Simulation summary

| Crystal | Space group | Case | Functional | Remark | Result | observed |
|---|---|---|---|---|---|---|
| Al1 Ga3 P4 | No. 156 | [0001] axis strained uniaxially by -1% | DFT (PBEsol) | - | lowest zone-center optical phonon frequency (negative if imaginary) 60.95 cm-1; mean electronic dielectric constant ε<sub>∞</sub> 9.890; orientationally averaged refractive index in the long-wavelength limit 3.145 | - |
| Ni7 Pd1 | No. 12 | - | PET-OMat-S (machine-learned potential) | - | lowest zone-center optical phonon frequency (negative if imaginary) 125.5 cm-1 | - |
| C2 Si1 Zr1 | No. 186 | - | PET-OMat-S (machine-learned potential) | - | lowest zone-center optical phonon frequency (negative if imaginary) 52.89 cm-1 | - |
| FeCo2Pt | Pmm2 | - | EAM (force field) | - | lowest zone-center optical phonon frequency (negative if imaginary) 97.14 cm-1 | - |
| K1 Na2 P1 S4 | No. 121 | - | DFT (r2SCAN) | - | lowest zone-center optical phonon frequency (negative if imaginary) 70.26 cm-1 | - |
| Al1 Cu1 Ni1 | No. 216 | - | EAM (force field) | - | lowest zone-center optical phonon frequency (negative if imaginary) 187.0 cm-1 | - |
| Cu1 Pd2 Sn1 | No. 156 | - | PET-OMat-S (machine-learned potential) | - | lowest zone-center optical phonon frequency (negative if imaginary) 65.22 cm-1 | - |
| delta-AuSn | P63/mmc | +3% shear strain between [0001] and [11-20] | DFT (PBE) | doubtful: the differences between the cells may be largely numerical noise or rounding | lowest zone-center optical phonon frequency (negative if imaginary) 54.01 cm-1 | - |
| Sr2MgMoO6 | I4/m | +2.4% uniaxial strain along [100], other dimensions held | PET-OMat-S (machine-learned potential) | - | lowest zone-center optical phonon frequency (negative if imaginary) -45.64 cm-1 | - |
| H4 Mg1 O4 Zn1 | No. 10 | ε<sub>biax</sub> = +1.2% in the (100) plane | PBE+D3(BJ) | - | lowest zone-center optical phonon frequency (negative if imaginary) 145.1 cm-1; mean electronic dielectric constant ε<sub>∞</sub> 2.997; orientationally averaged refractive index in the long-wavelength limit 1.731 | - |
| Ti2Ni2InP | R3m | - | DFT (PBE) | - | lowest zone-center optical phonon frequency (negative if imaginary) 122.7 cm-1 | - |
| orthorhombic lead dichloride | - | ε<sub>biax</sub> = +3.6% in the (010) plane | DFT (PBEsol) | - | lowest zone-center optical phonon frequency (negative if imaginary) 15.20 cm-1; mean electronic dielectric constant ε<sub>∞</sub> 4.964; orientationally averaged refractive index in the long-wavelength limit 2.228 | unstrained PbCl2 (Pnma): electronic permittivity = 4.5 (square of refractive index), refractive index = 2.22 (at 589 nm) |